Computed values

H at an interstitial site in amorphous In-Ga-Zn oxide (In:Ga:Zn = 1:3:6 at. ratio), number of atoms: 154, sample index: 7 by r²SCAN + transition-state theory (remark: a learned potential made the glass; not checked against measurements) => ratio of the proton's diffusivity to the deuteron's (at 100 °C) 2.2, ratio of the proton's diffusivity to the deuteron's (at 200 °C) 1.9, ratio of the proton's diffusivity to the deuteron's (at 300 °C) 1.7
reaction MoH2Cp2(g) + 2 SiH4(g) → MoSi2(s) + CpH(g) + 5/2 C2H2(g) + 9/2 H2(g) by CCSD(T) with measured sublimation enthalpies and rev-vdW-DF2's formation energy of the solid => reaction enthalpy at 298 K 2.50 eV
amorphous In-Ga oxide (In:Ga = 1:2), O atom (neighbours Ga at 1.81 Å (which has 4 O), Ga at 1.85 Å (4 O), Ga at 1.91 Å (4 O)), defect-free, quenched sample 7 by HSE06 ΔSCF on r²SCAN geometries (remark: not checked against measurements; a learned potential made the glass) => core-level O 1s binding-energy shift (relative to its element's mean in the defect-free film) 0.42 eV
amorphous In-Zn oxide (In:Zn = 1:1), O atom (bonded to 3 In and 1 Zn; 3.14 Å from the defect) at an O vacancy holding two H (charge +2; as one H on metal and a hydroxyl; the missing O was bonded to 2 In and 2 Zn; nearest metals Zn at 1.9 Å, In at 2.1 Å, Zn at 2.6 Å, In at 3.0 Å and In at 3.6 Å) by HSE06 on r²SCAN geometries (remark: such values missed their lab check; a learned potential made the glass) => quadrupole coupling C_Q of ¹⁷O -1.58 MHz
reactant complex of the gas-phase silylation Hf(N(CH3)2)4 + SiH2Cl2 → Hf(N(CH3)2)3(SiHCl2) + HN(CH3)2, spin-zero state by ωB97X-D3(BJ) => Hf-N distance (bond that the reaction breaks) 2.24 Å, Hf-N Mayer bond order (bond that the reaction breaks) 0.52, H-Si distance (bond that the reaction breaks) 1.48 Å, H-Si Mayer bond order (bond that the reaction breaks) 0.94, Hf-Si distance (bond that the reaction forms) 3.36 Å, Hf-Si Mayer bond order (bond that the reaction forms) 0.04
Os (P63/mmc), freestanding 1.08-nm-thick (0001)-oriented thin film, 5 atomic layers thick, top surface covered by an ordered oxygen overlayer at 7.7 atoms nm⁻², T = 300 K, current ∥ [1-100] by DFT (r2SCAN) (remark: not checked against measurements) => ballistic conductance per width 16.5 G₀/nm, ballistic conductance per cross-sectional area 1.18 ×10¹⁵ S/m², ratio to the bulk's ballistic conductance per area 1.05, ratio to the bulk's conductivity (at the same constant relaxation time) 0.751, ratio to the clean film's ballistic conductance (along the same crystal direction) 0.759
ZrSiO4 (I41/amd), F on O's site next to interstitial H, charge -1, spin 1/2, about C1 symmetry by DD-PBE0 on HSE06 geometries => net spin on all the F atoms 0.02 electrons, net spin on all the H atoms 0.05 electrons, net spin on all the O atoms 0.17 electrons, net spin on all the Si atoms 0.03 electrons, net spin on all the Zr atoms 0.73 electrons
reaction Si2H6* → 2 SiH3* on Si-terminated tetragonal WSi2(112) precovered with 14.5 Si per nm², slab area 1.24 × 10⁻¹⁴ cm² per cell by harmonic transition-state theory on r²SCAN+rVV10//rev-vdW-DF2 (remark: the same calculation in rev-vdW-DF2 missed its lab check on clean surfaces' barriers; the layer rearranges into a lower form than its reference; the search may have missed a lower arrangement of the layer) => log10 of the reaction probability per collision from the gas (300 °C) -7.1